Computed values

orthorhombic CaAu intermetallic (space group Cmcm) by LDA -> electronic DOS in a window of about ±0.2 eV centered on the Fermi energy 0.583 states/eV per atom, avg. Fermi velocity v_F 5.242 10⁵ m/s
Ga2Te3 (space group I41md) by GGA-PBEsol -> atomic volume 34.5 Å³/atom
hexagonal Mg2CoSn intermetallic (space group P6_3/mmc) by HSE06 -> E_f 0.05 eV/atom
monoclinic Sb2S2Te (space group C2/m) by HSE06+D3(BJ) -> computed band gap 1.28 eV